Calculated properties

| formula | symmetry | case | theory | result |
|---|---|---|---|---|
| lithium niobate-type zinc metagermanate | - | - | HSE06 hybrid DFT | unit-cell parameter a 5.012 Å; c lattice constant 13.05 Å |
| Cr$_3$Ir | No. 223 | Li substituting for Ir, substituted fraction x = 1/8 | r2SCAN meta-GGA | unit-cell parameter a 4.594 Å; mean dopant–neighbour distance over the 12 closest atoms 2.497 Å; relative variation of the volume per atom -1.126 % |
| SrPdSb | No. 109 | Na substituting for Sr, substituted fraction x = 1/10 | r2SCAN meta-GGA | unit-cell parameter a 4.543 Å; c lattice constant 15.70 Å; mean dopant–neighbour distance over the 12 closest atoms 3.457 Å; relative variation of the volume per atom -0.503 % |
| BaHf$_2$O$_5$ | No. 12 | - | HSE06 hybrid DFT | unit-cell parameter a 18.31 Å; lattice parameter b 4.091 Å; c lattice constant 9.819 Å |
| CdGeN$_2$ (cadmium germanium nitride) | No. 33 | - | HSE06 hybrid DFT | unit-cell parameter a 5.617 Å; lattice parameter b 6.869 Å; c lattice constant 5.416 Å; ρ$_{calc}$ 6.772 g/cm³; average nearest-neighbour interatomic distance 1.951 Å; closest atom–atom distance 1.848 Å |
| chalcopyrite zinc germanium diarsenide | No. 122 | Pd substituting for Zn, 12.5% Pd substitution | r2SCAN meta-GGA | unit-cell parameter a 5.671 Å; c lattice constant 11.23 Å; mean dopant–neighbour distance over the 4 closest atoms 2.424 Å; relative variation of the volume per atom 0.089 % |
| MgZnSnO$_4$ | No. 74 | - | r2SCAN meta-GGA | unit-cell parameter a 6.046 Å; lattice parameter b 6.230 Å; c lattice constant 8.696 Å; ρ$_{calc}$ 5.524 g/cm³; average nearest-neighbour interatomic distance 2.021 Å; mean bond length at the Sn site for 6-fold coordination 2.081 Å |
| ScNi$_6$P$_4$ | No. 187 | - | r2SCAN meta-GGA | unit-cell parameter a 6.552 Å; c lattice constant 3.492 Å |
| rocksalt magnesium monoxide | - | Lu substituting for Mg, substituted fraction x = 1/27 | r2SCAN meta-GGA | unit-cell parameter a 4.248 Å; mean dopant–neighbour distance over the 6 closest atoms 2.182 Å; relative variation of the volume per atom 3.846 % |
| Co$_7$Ni$_5$ | No. 25 | - | DFT (PBEsol) | unit-cell parameter a 2.443 Å; lattice parameter b 7.360 Å; c lattice constant 6.934 Å |
| TaW$_2$ | No. 139 | - | r2SCAN meta-GGA | unit-cell parameter a 3.198 Å; c lattice constant 9.671 Å |
| TiSnS2Se2 | P-3m1 | Al substituting for Ti, 1 in 4 | r2SCAN+D3(BJ) | unit-cell parameter a 3.647 Å; c lattice constant 11.63 Å; mean dopant–neighbour distance over the 6 closest atoms 2.456 Å; relative variation of the volume per atom -1.810 % |
| InSnSb | No. 160 | Pt substituting for In (site 1 of 2), substituted fraction x = 1/8 | r2SCAN meta-GGA | unit-cell parameter a 4.253 Å; c lattice constant 33.36 Å; mean dopant–neighbour distance over the 6 closest atoms 2.777 Å; relative variation of the volume per atom -2.709 % |
| La$_2$Pt$_3$GaSi$_4$ | No. 115 | - | r2SCAN meta-GGA | unit-cell parameter a 4.281 Å; c lattice constant 10.03 Å |
| B20 nickel monosilicide | - | Rh substituting for Ni, substituted fraction x = 1/16 | r2SCAN meta-GGA | unit-cell parameter a 4.479 Å; mean dopant–neighbour distance over the 7 closest atoms 2.448 Å; relative variation of the volume per atom 0.989 % |
| IrPdGe | P4/nmm | Co substituting for Ir, 1 in 8 | DFT (PBEsol) | unit-cell parameter a 3.794 Å; c lattice constant 6.305 Å; mean dopant–neighbour distance over the 12 closest atoms 2.683 Å; relative variation of the volume per atom -1.773 % |